At the (RPA+rSE)@PBEsol//r2SCAN+rVV10 level, the reaction HCl(g) → HCl(surface, split or whole) on Ge(110), with one H on each top Ge atom, after adsorbing 1.5 HCl per nm² (1.36 nm² cell) (remark: r2SCAN+rVV10 missed its lab check on metals; a rebuilt layer, which a real surface needn't reach) shows an avg. reaction energy, zero to current coverage of -0.34 eV.
According to RPBE//r2SCAN+rVV10, the reaction S(g) → S(surface) on (11-20) face of 4H-SiC, initially bare, after uptake of 7.5 S per square nanometre (1.07 nm² slab cell) (remark: r2SCAN+rVV10 missed its lab check on metals) has an avg. reaction energy, zero to current coverage of -4.08 eV.
At the RPBE//r2SCAN+rVV10 level, the reaction HBr(g) → Br(surface) + 1/2 H2(g) on bare GaAs(110) following bromine adsorption, 1.5 × 10¹⁴ cm⁻² Br added (1.35 nm² slab cell) (remark: r2SCAN+rVV10 missed its lab check on metals) shows an avg. reaction energy, zero to current coverage of -0.53 eV.
According to rev-vdW-DF2//r2SCAN+rVV10, the reaction H2S(g) → S(surface) + H2(g) on initially unpassivated silver (111) surface with sulfur adsorbed to an areal density of 13.9 atoms/nm² (0.86 nm² slab cell) (remark: r2SCAN+rVV10 missed its lab check; a rebuilt layer, which a real surface needn't reach) has an avg. reaction energy, zero to current coverage of -0.19 eV.